| crystal | space group | functional | result |
|---|---|---|---|
| monoclinic Pd8PtAs2 | C2/m, No. 12 | r²SCAN | interband ε2 at 3 eV 12; interband ε2 at 5 eV 5.8 |
| rhombohedral MnAu6Zn8 | R-3, No. 148 | r²SCAN | calculated E_gap 0.00 eV |
| GdNiSb2 | P4/nmm | r²SCAN | interband ε2 at 0.5 eV 93; interband ε2 at 0.75 eV 51; interband ε2 at 1 eV 31; interband ε2 at 1.25 eV 20; interband ε2 at 1.5 eV 15; interband ε2 at 2 eV 11 |
| tetragonal Ir2AuGa2 | P4/mbm, No. 127 | r²SCAN | electronic density of states N(EF) with SO coupling 0.40 per eV per atom |